Simulation summary

1. amorphous SiO2 with 4.1 OH per nm², etch step (*O)3SiF + HBr(g) → (*O)2SiBrF + *OH (HBr breaking the Si-O back bond), at the Si that starts bonded to F at 1.58, O at 1.60, O at 1.61 and O at 1.63 Å, whose 1.63 Å bond breaks, 1.45 nm² cell: transition-state theory on HSE06-D3(BJ)//r2SCAN+rVV10 with a ωB97M-V cluster correction (remark: r2SCAN+rVV10 missed its lab check on barriers; one patch of a glass that a learned potential made; one site of one small amorphous model; the reference surface relaxed to a lower form; the surface is metastable, as it has a lower form) log₁₀ of the barrier-crossing rate (s⁻¹ per free site) from the gas phase at 25 °C and 1 Torr -16.7, log₁₀ of the barrier-crossing rate (s⁻¹ per free site) from the gas phase at 250 °C and 1 Torr -8.5, log₁₀ of the barrier-crossing rate (s⁻¹ per free site) from the gas phase at 600 °C and 1 Torr -4.0, log10 of the rate constant in s⁻¹ for reaction from the adsorbed state at 25 °C -12.1, log10 of the rate constant in s⁻¹ for reaction from the adsorbed state at 250 °C -1.9, log10 of the rate constant in s⁻¹ for reaction from the adsorbed state at 600 °C 3.4